Computed values

We ran rev-vdW-DF2 on the WSSe/MoSe2 van der Waals bilayer (AbA BcB, upper layer ordered Se-W-S from the interface) (stacking order: bottom → top, anions: uppercase, in-plane lattices: strained to match) (remark: not checked against measurements) and found that its valence band maximum relative to the vacuum above is -5.900 eV and its conduction band minimum relative to the vacuum above is -4.775 eV.

We ran DFT-r2SCAN on Cu at the Mo(110)/TiN(111) coincidence interface with N-terminated TiN (most open Mo site, solute density 1/0.98 nm⁻², coincidence cell 14:13, twist 0.8°, ε(TiN) = 0.2%, -2.7%) (remark: not checked against measurements; an idealized interface, with no sites tried inside the TiN) and found that its segregation energy from a substitutional site in bulk Mo (negative if bound) is -0.25 eV.

We ran rev-vdW-DF2 on r²SCAN+rVV10 geometries on Pt on free-standing divacancy graphene (remark: not checked against measurements; leaving the opening costs more) and found that its barrier to pass through the sheet from where it lands is 0.18 eV.

When gas-phase negative ion formation via e⁻ + WOBr → WBr + O⁻ is calculated with PBE0-D3(BJ)//ωB97X-D3(BJ) (remark: not checked against measurements), the thermochemical threshold energy at 0 K is 5.95 eV.

When an O atom (bonded to 2 In, 1 Ga and 1 Zn; 3.21 Å from the defect) at an O vacancy (charge 0; the missing O was bonded to 2 In, 1 Ga and 1 Zn; nearest metals Zn at 1.5 Å, In at 1.9 Å, Ga at 2.1 Å, In at 3.0 Å and Ga at 3.6 Å) in amorphous InGaZnO4 quenched at 3 K/ps is calculated with HSE06 on r²SCAN geometries (remark: such values missed their lab check; a learned potential made the glass; includes a lasting rearrangement of the glass), the quadrupole coupling C_Q of ¹⁷O is 4.06 MHz.

We ran DFT-r2SCAN on a Zn atom (bonded to 5 O; 3.53 Å from the defect) at an O vacancy (charge 0; the missing O was bonded to 1 In, 1 Ga and 2 Zn; nearest metals Zn at 1.7 Å, In at 1.7 Å, Ga at 2.0 Å, Zn at 2.4 Å and Zn at 3.5 Å) in In-Ga-Zn oxide (amorphous, 2:1:3 metal atomic ratio) (remark: such values missed their lab check; a learned potential made the glass; it may ionize in a larger cell; includes a lasting rearrangement of the glass; the sign means little, as η is near 1) and found that its quadrupole coupling C_Q of ⁶⁷Zn is -10.8 MHz and its field-gradient asymmetry η is 0.98.

We ran DFT-r2SCAN on a defect pair of Mg incorporated on the Al sublattice and an interstitial H atom (Mg_Al–H_i) in α-aluminum oxide (R-3c) (charge +2, C1 symmetry, local vibrational mode: the 3rd highest of 3, a bend or wag of H across its bond to O) and found that its isotope shift of the harmonic wavenumber (¹⁸O in place of ¹⁶O at an O 1.00 Å from the defect's H) is -3.0 cm-1.

We ran r²SCAN+rVV10 on a free-standing (010) film of 4 cation layers cut from polar orthorhombic (Pca21) ZrO2 (polar axis c, in-plane lattice relaxed, with areas as cut, bare) (remark: not checked against measurements) and found that its spacing between cation layers 1 and 2 (counted from the surface, mean of both faces) is 2.257 Å and its spacing between cation layers 2 and 3 (counted from the surface, mean of both faces) is 2.716 Å.

We ran DFT-r2SCAN on L12 YPt3 (Pm-3m) (r2SCAN structure) and found that its mean Fermi velocity is 5.63 ×10⁵ m/s.

When CH3CH2CH2C* → CH3CH2CHC* + H* on Co/Si-terminated CoSi(100) is calculated with RPBE//rev-vdW-DF2 (remark: not checked against measurements), the reaction energy (each species adsorbed separately) is 0.26 eV.

When a Zn atom (bonded to 4 O at 1.92 to 2.08 Å) in In-Ga-Zn oxide (amorphous, 1:1:4 metal atomic ratio) (non-defective cell, melt-quench realization 1) is calculated with DFT-r2SCAN (remark: such values missed their lab check; a learned potential made the glass), the quadrupole coupling C_Q of ⁶⁷Zn is 27.0 MHz and the field-gradient asymmetry η is 0.41.

When substitutional Sc on the W site at the 1/2⟨111⟩ screw dislocation in tungsten (Im-3m) (b = 1/2⟨111⟩, ξ ∥ ⟨111⟩, defect repeated periodically every 8.2 Å along the line) is calculated with DFT-PBEsol, the distance from Sc to its nearest atom (at the core) is 2.71 Å, the Löwdin charge of Sc (at the core) is 0.17 e, the distance of its best site from the core's centre is 1.5 Å and the excess Voronoi volume of its best site in the clean core is 3.4 %.

When the elementary step *RhCl(CO)2 + *BH2 → *Rh(CO)2 + *BH2Cl on the Rh(111) surface is calculated with rev-vdW-DF2 (remark: this method missed its lab check), the activation barrier from the separately adsorbed reactants is 0.63 eV.

When the reaction [C4H9S]* + MoCl5 → Cl* + [C4H9S]MoCl4 at a full inhibitor layer of butanethiol (bound by BuSH + OH* → C4H9S* + H2O; 3.3 per nm²) on amorphous HfO2 with 6.7 OH per nm² (1.19 nm² cell) is calculated with r²SCAN+rVV10 (remark: not checked against measurements; in the adsorbed product the ligand only bridges to the surface; one patch of a glass that a learned potential made), the reaction energy (from the separated reactants to the adsorbed products) is -1.74 eV.

When substitutional Al on the C site at the (6,2) double Shockley stacking fault on the (0001) plane in silicon carbide (P6_3mc) (4H stacking, Zhdanov indices ordered towards the Si face, total charge -1 e) is calculated with r²SCAN (VASP), the Bader charge of Al (on the site nearest the fault plane) is 1.9 e, the shortest Al-Si distance (on the site nearest the fault plane) is 2.178 Å, the displacement of Al off its site (on the site nearest the fault plane) is 0.01 Å, the Bader charge of Al (far from the fault) is 1.9 e, the shortest Al-Si distance (far from the fault) is 2.175 Å and the displacement of Al off its site (far from the fault) is 0.01 Å.

We ran DFT-r2SCAN on InP (F-43m) with Be replacing 3.7% of the In atoms (7.3×10²⁰ cm⁻³) (neutral dopants in a periodic supercell, lattice constants fixed at the undoped r2SCAN+rVV10 values, without SOC) (remark: not checked against measurements) and found that its shift of the valence band edge on doping (aligned at the host's cores) is 0.037 eV, its spectral weight kept by the valence band edge is 98 %, its share of the valence band edge on Be is 0.3 %, its shift of the conduction band edge on doping (aligned at the host's cores) is 0.057 eV, its spectral weight kept by the conduction band edge is 100 % and its share of the conduction band edge on Be is 0.8 %.